Calculations on an adlayer of cod on Si-terminated IrSi(011) (axes b < a < c) (1.57 nm² cell, cod: 1,5-cyclooctadiene) with rev-vdW-DF2 (remark: not checked against measurements; a forced packing, past saturation) yield an average E_ads at 4.4 adsorbates/nm², negative for exothermic adsorption of -0.03 eV.
Calculations on SiH2I2 adsorbed on Ni-terminated δ-Ni2Si(100) (axes b < a < c) with rev-vdW-DF2 (remark: this method missed its lab check on binding energies; an adsorbate has partly split; some starts fell apart, so it may be short-lived) yield a free energy of adsorption with harmonic vibrational contributions at 200 °C and 10 Pa of -1.29 eV, a free energy of adsorption with harmonic vibrational contributions at 300 °C and 10 Pa of -1.02 eV and a free energy of adsorption with harmonic vibrational contributions at 400 °C and 10 Pa of -0.74 eV.
With r²SCAN, we obtain for a Ga atom (bonded to 4 O; 2.92 Å from the defect) at an O vacancy (charge +2; the missing O was bonded to 1 In, 1 Ga and 1 Zn; nearest metals Zn at 1.7 Å, In at 2.1 Å, Ga at 2.9 Å, Zn at 3.2 Å and Zn at 3.5 Å) in amorphous InGaZnO4 (cooled at 270 K/ps) (remark: such values missed their lab check; a learned potential made the glass; includes a lasting rearrangement of the glass) a C_Q(⁷¹Ga) of -13.7 MHz and an EFG tensor asymmetry of 0.31.
With RPBE, we obtain for O at the bcc Mo Σ11 (113)[1-10] symmetric tilt boundary (Γ = 1/0.99 atoms/nm²) (remark: only its sign in r2SCAN was checked against measurements) a Rice-Wang change in cleavage work per impurity atom (negative when embrittling), impurity at its minimum-energy site on either cleaved surface of -1.93 eV.